{"compound": "CsPbTlCl6 (cesium lead thallium chloride)", "space_group": "P312", "system": "biaxially strained by -1% in the (11-20) plane", "method": "HSE06", "calculated E_gap [eV]": 2.99}
{"compound": "Cd3Zn4Se7 (cadmium zinc selenide)", "space_group": "R3m", "method": "HSE06", "calculated E_gap [eV]": 1.69}